| formula | case | method | remark | E$_{ads}$ of the reactant (negative if bound) [eV] | product energy relative to the separated reactants [eV] | net energy change from non-interacting reactants to product at the preferred site among those tested [eV] |
|---|---|---|---|---|---|---|
| a-SiO$_{2}$ with 4.1 F atoms/nm² | etch step (*O)2SiF2 + CF4(g) → (*O)SiF3 + *OCF3 (CF4 breaking the Si-O back bond; once the site has reacted with 1 HF), at the Si that starts bonded to F at 1.56, F at 1.57, O at 1.60 and O at 1.60 Å, whose 1.60 Å bond breaks, 1.45 nm² cell | RPBE//r2SCAN+rVV10 | not checked against measurements; one patch of a glass that a learned potential made; one site of one small amorphous model; the surface is metastable, as it has a lower form | 0.22 | 0.50 | 0.29 |